{"compound": "adsorbed Mo(c-CCHCHCHCHCH)(C₆H₆) on Mo(111)", "method": "optB88-vdW//rev-vdW-DF2", "remark": "the same calculation in rev-vdW-DF2 missed its lab check", "formation energy (reference species: Mo(s), CH₄(g), H₂(g)) [eV]": 9.55}